Formula; Symmetry; System; Theory; Remark; Principal ¹¹B hyperfine value (smallest in size) [MHz]; Principal ¹¹B hyperfine value (middle in size) [MHz]; Principal ¹¹B hyperfine value (largest in size) [MHz]; Core-polarization part of the isotropic ¹¹B hyperfine coupling [MHz]
h-BN; P63/mmc; O on N's site next to interstitial H, at the measured lattice, charge +1, spin 1/2, about Cs symmetry, nucleus: B with 1 H at 1.35 Å, 2 N at 1.45 Å and 1 O at 1.55 Å, 1.35 Å from the atom with the most spin; DFT-HSE06; in a test radical the isotropic part was over 25% off the all-electron value; -10.8; -12.2; 26.6; -10.5
wurtzite GaN; P63mc; B on Ga's site next to Fe on Ga's site, charge -1, spin 2, about C1 symmetry, nucleus: B with 4 N at 1.59 to 1.70 Å, part of the defect, 3.13 Å from the atom with the most spin; DFT-HSE06; in a test radical the isotropic part was over 25% off the all-electron value; -0.18; -0.27; 2.12; 0.02